β-Si3N4(0001) with 6.0 F and 6.0 NH per nm², surface N atom (bonded to 2 Si, and to F of the adsorbate; 2.8 Å below the adsorbate-free surface's top heavy atom) beside reacted F2 (split into F (on N) and F (on Si)), adsorption density 0.67 nm⁻²
functional: r2SCAN on r2SCAN+rVV10 geometries
remark: other products may be lower; less sure, as electrons probably drifted into a level that the hole pulls down
Bader charge of N (with the core hole, counting its charge): -0.97 e

(101)-oriented α-cristobalite SiO₂ with 4.9 × 10¹⁴ surface NH₂ groups/cm², surface N atom (bonded to H and Si, and to Hf of the adsorbate; 0.4 Å below the adsorbate-free surface's top heavy atom) beside the adsorbed product of the step N-H* + HfCl4 → N-HfCl3* + HCl, adsorption density 0.61 nm⁻²
functional: r2SCAN on r2SCAN+rVV10 geometries
remark: one of several forms of this termination; the surface is metastable, as it has a lower form; the product may have lower forms
Bader charge of N (ground state): -1.76 e
Bader charge of N (with the core hole, counting its charge): -1.43 e